Simulation summary

HISS gives a Ga dangling bond (backed by two As and one O) with Si in place of the Ga near the interface of Al2O3 on cation-terminated In0.5Ga0.5As(001) (in In₀.₅Ga₀.₅As, 0.3 Å from the lower cation-terminated In₀.₅Ga₀.₅As(001)/Al₂O₃ interface (no. 2)) (remark: one site in one model; a hybrid's energy for a metal is a doubtful reference; not checked against measurements) a passivation reaction energy (negative if exothermic) exchanging atoms with Si and α-Ga (Fermi level at mid-gap of In0.5Ga0.5As) of 0.08 eV.